| crystal | space group | system | functional | remark | result |
|---|---|---|---|---|---|
| monoclinic hafnium(IV) oxide | P2_1/c | H interstitial next to the N interstitial | HSE06 | H_i–N_i(-2) can rearrange into a lower defect; the host may rearrange around H_i–N_i(-2); H_i–N_i can rearrange into a lower defect | magnetic moment (q = -2) 0 μ_B |
| Zn4InGaO7 | P63/mmc | (0001) surface, ending in half a plane of GaO over O | r²SCAN | - | shift of the outer O atoms toward the vacuum, relative to the slab midplane 0.60 Å; shift of the outer Ga atoms toward the vacuum, relative to the slab midplane -0.13 Å |
| cubic CeCr2Al20(1 1 0) surface | Fd-3m | terminated by half a layer of CrAl, with 2 Al beneath | r²SCAN | - | E_vac − EF 4.3 eV |
| trigonal TiP2O6F2 | P-3m1 | - | HSE06 | - | calculated Eg (monolayer) 4.11 eV |
| GaV4S8 | F-43m | (110) surface, ending in S over S and V | r²SCAN | - | local moment on the vanadium atoms nearest the surface 0.38 μ_B |
| hcp yttrium(0001) surface | P6_3/mmc | Y-terminated, with Y beneath | r²SCAN | - | local moment on the yttrium atoms nearest the surface 0.18 μ_B |
| cubic ordered ZnTe0.25Se0.75 | P-43m | substitutional Tb impurity at the Zn site, growth conditions giving the lowest defect formation energy | r²SCAN+rVV10 with HSE06 band edges | - | ΔHf (EF = E_VBM + Eg/2) 1.34 eV |
| orthorhombic Hg(NO3)I (mercury(II) iodide nitrate) | Pnma | - | HSE06 | - | calculated Eg (monolayer) 4.02 eV |